First-principles data

formula, symmetry, system, functional, result
rhombohedral In3GaBSb5, R3m, uniaxially strained by -3% along [0001], DFT (r2SCAN), volume 30.1 Å³/atom
monoclinic Cs2H2Te, C2/c, -, hybrid DFT (HSE06), volume 36.0 Å³/atom
Ba6SSe3Te2, C2/m, -, PBE0, calculated band gap 3.17 eV
ScBiTe3, P-1, -, DFT (PBEsol), formation energy -0.69 eV/atom